an O vacancy with added S near the interface of amorphous SiO2 on amorphous InGaZnO4 (model 2), 5.7 Å into the amorphous SiO2 from interface 1 | HSE06 (remark: one site in one model; this method missed its lab check) | isotropic 33S hyperfine parameter at the most spin-polarized atom in charge state +1 34.1 MHz
bare Co(0001), ordered monolayer of the phosphonic acid C8H19O3P (R-PO(OH)2 → RPO3H* + ½ H2, R = octyl), 3.17 molecules per nm², 1 per cell | optB88-vdW on rev-vdW-DF2 geometries (remark: not checked against measurements) | energy of reaction per attached molecule starting from the unfunctionalised substrate and the gas (negative if downhill) -2.59 eV
gaseous BCl(NH2)2, name: diaminochloroborane | ωB97M-V//ωB97X-D3(BJ) | nitrogen 2p content of the orbital vacated by vertical electron removal 100 % | root-mean-square orbital radius r_rms of the electron removed by vertical ionization 1.6 Å
reaction Hf(N(CH3)2)2(NH)* → Hf(N(CH3)2)(NH)* + N(CH3)2* on Hf/N-terminated HfN(100) | optB88-vdW//rev-vdW-DF2 (remark: the same calculation in rev-vdW-DF2 missed its lab check; the program warned about an electronic state) | forward barrier E_a,fwd, referenced to the adsorbed reactant 1.45 eV
gas-phase dissociative ionization e⁻ + SiMe2F2 → SiMeF2⁺ + CH3 + 2 e⁻ | B2GP-PLYP-D3(BJ)//ωB97X-D3(BJ) (remark: not checked against measurements) | thermodynamic energy threshold E_thr at 0 K 11.73 eV
D022 VAl3 [I4/mmm] | rev-vdW-DF2 (remark: not checked against measurements) | Gibbs energy of formation, harmonic approximation, 200 °C -0.240 eV per atom | Gibbs energy of formation, harmonic approximation, 300 °C -0.232 eV per atom | Gibbs energy of formation, harmonic approximation, 400 °C -0.224 eV per atom
3C-SiC, point defect K(Si), defect density 1e20 cm-3, +1 charge state, 2 unpaired spins, electron-phonon scattering not included | HSE06 (partly with r2SCAN force constants) + T-matrix and Boltzmann transport (remark: the same calculation in r2SCAN missed its lab check on dopants that give free carriers; leaves out scattering by the defect's spin or reorientation) | mean phonon-defect scattering rate at 2 THz (mass perturbation only) 0.011 ns⁻¹ | mean phonon-defect scattering rate at 3 THz (mass perturbation only) 0.060 ns⁻¹ | mean phonon-defect scattering rate at 4 THz (mass perturbation only) 0.22 ns⁻¹ | mean phonon-defect scattering rate at 6 THz (mass perturbation only) 1.9 ns⁻¹ | mean phonon-defect scattering rate at 8 THz (mass perturbation only) 13 ns⁻¹ | mean phonon-defect scattering rate at 12 THz (mass perturbation only) 18 ns⁻¹
pseudomorphic Cu overlayer on Al(110) | PBEsol (remark: the same calculation in r2SCAN+rVV10 missed its lab check on wetting; two layers have merged into one denser, buckled layer; includes a change of the substrate itself) | formation energy per atom of monolayer 2 relative to the unstrained bulk metal 0.41 eV
dissociative electron attachment to gas-phase AlH2(CF3) forming CF3⁻ and AlH2 | CCSD(T)//ωB97X-D3(BJ) (remark: not checked against measurements) | thermodynamic energy threshold E_thr at 0 K 1.66 eV
gas-phase electron-impact dissociative ionization Si(SiH3)F + e⁻ → SiH3⁺ + SiF + 2e⁻ | ωB97M-V//ωB97X-D3(BJ) (remark: not checked against measurements) | thermodynamic energy threshold E_thr at 0 K 10.42 eV
saddle point for the gas-phase SiH3N(CH3)2 + SiH4 → CH3N(CH3)SiH2SiH3 + H2 silylation reaction, reaction path with spin multiplicity 1 | ωB97X-D3(BJ) | Si-H distance (shorter breaking bond) 1.68 Å | Si-H Mayer bond order (shorter breaking bond) 0.51 | Si-H distance (longer breaking bond) 1.84 Å | Si-H Mayer bond order (longer breaking bond) 0.34 | r_Si–Si (bond being formed) 2.53 Å | MBO of the forming Si–Si bond 0.62
single ruthenium atom on free-standing graphene with a C monovacancy under a 4% biaxial tensile strain, at its landing site | r2SCAN+rVV10 (remark: this method missed its lab check) | perpendicular distance from the mid-plane of the sheet 1.03 Å
Ru2Si [Pnma] | r2SCAN (remark: not checked against measurements) | bulk ballistic conductance per unit area along [010] at 300 K 0.754 ×10¹⁵ S/m²
clean TiO2(110) (rutile), reaction Ti* + TaCl5(g) → [1 Ta in Ti's place, with 1 Cl adsorbed]* + TiCl4(g) at a top Ti atom (originally bonded to 5 O), A = 1.15 nm² per surface cell | ωB97M-V//r2SCAN+rVV10 (remark: not checked against measurements; sensitive to the slab's thickness) | conversion reaction energy -1.16 eV
amorphous SiO2 with 4.1 OH per nm², inhibitor layer of butyl(dimethylamino)dimethylsilane (bound by SiMe2(nBu)(NMe2) + H* → SiC6H15* + C2H7N), 1.45 nm² cell | HSE06-D3(BJ)//r2SCAN+rVV10 (remark: r2SCAN+rVV10 missed its lab check on layers' densities and losses; one patch of a glass that a learned potential made; the slab has a lower form) | saturation coverage θ_sat (filled until no sites remain or further molecules gain over 0.6 eV less than the first) 2.1 molecules per nm²
zinc-blende GaP [F-43m], interstitial Zn | DD-RSH-CAM | Zn–P nearest-neighbour bond length for charge +2 2.40 Å
amorphous InGaZnO4 of low density (5.53 g/cm³), O atom (bonded to 1 In and 3 Zn; 2.49 Å from the defect) at interstitial H (charge -1; as H on metal; nearest metals Zn at 1.6 Å, Zn at 1.7 Å, In at 2.3 Å, Ga at 3.3 Å and Zn at 3.5 Å) | LAK on r2SCAN geometries (remark: such values missed their lab check; a learned potential made the glass; usually not the lowest form at this charge) | ¹⁷O quadrupole coupling constant (C_Q) -2.64 MHz
one Au atom on free-standing monolayer h-BN with a single B vacancy, at 2% biaxial tension, at the transition state for passing through | r2SCAN+rVV10 | perpendicular distance from the mid-plane of the sheet 0.68 Å | Q_B(Au) 0.81 e | Hirshfeld magnetic moment of Au 0.00 μB | N↑ − N↓ 0 μB | distance of closest approach between Au and N atoms 1.92 Å | distortion energy of the sheet 1.23 eV
α-AlF3 (01-12) surface with one additional AlF3 unit on it, reaction Al* + NMe3(g) → Al(NMe3)* at the added Al atom (originally bonded to 5 F), A = 1.92 nm² per surface cell | r2SCAN+rVV10 (remark: not checked against measurements; a state may be metastable) | reaction energy of the ligand's uptake -1.23 eV
t-phase HfO2 (space group P42/nmc) with 6.25 cation% Y and 6.25 cation% Nb, stress-free, Hf28Y2Nb2O64 SQS supercell, one configuration | r2SCAN+rVV10 (remark: the tetragonal cell is distorted, and is tetragonal only on average) | effective coordination number (ECN) of Y 7.6 | average first-shell bond length of Y 2.304 Å | effective coordination number (ECN) of Hf 6.6 | average first-shell bond length of Hf 2.135 Å | effective coordination number (ECN) of Nb 4.5 | average first-shell bond length of Nb 1.927 Å
1H-MoS2 monolayer, free-standing, with one top-side S point vacancy and one Hf atom | r2SCAN+rVV10 (remark: not checked against measurements; from below, a trap on the path costs more to leave) | E_b(top→bottom) through the sheet, referenced to the landing site 5.08 eV | penetration barrier from below, relative to the landing site 1.80 eV
gaseous MnF3⁻, sextet, anion of: manganese trifluoride | ωB97X-D3(BJ) | harmonic wavenumber of normal mode 1 of 6 in order of increasing frequency 121 cm^-1 | harmonic wavenumber of normal mode 2 of 6 in order of increasing frequency 124 cm^-1 | harmonic wavenumber of normal mode 3 of 6 in order of increasing frequency 146 cm^-1 | harmonic wavenumber of normal mode 4 of 6 in order of increasing frequency 473 cm^-1 | harmonic wavenumber of normal mode 5 of 6 in order of increasing frequency 503 cm^-1 | harmonic wavenumber of normal mode 6 of 6 in order of increasing frequency 504 cm^-1
AlF3 on the (110) surface of tungsten | detailed balance with unit sticking on optB88-vdW//rev-vdW-DF2 (remark: the same calculation in rev-vdW-DF2 missed its lab check on binding energies) | common logarithm of the desorption rate coefficient k_des in s⁻¹ at 200 °C -4.1 | common logarithm of the desorption rate coefficient k_des in s⁻¹ at 300 °C -0.5 | common logarithm of the desorption rate coefficient k_des in s⁻¹ at 400 °C 1.9
slab model of the orthorhombic Pca21 ZrO2 (111) surface (free-standing, 5 cation layers), polar along c, each face carrying 1 NH3 per 46 Å² surface cell | PBEsol on r2SCAN+rVV10 geometries (remark: not checked against measurements; includes the effect of the field from its faces' net charge) | slab energy in excess of the bulk crystal and free NH3 at 0 K, divided by the total area of both surfaces 0.837 J m-2 | ΔE vs. bulk m-phase (P21/c) and free NH3 at 0 K 291.3 meV per cation | integral adsorption energy per NH3, starting from the uncovered film (negative for exothermic uptake) -1.297 eV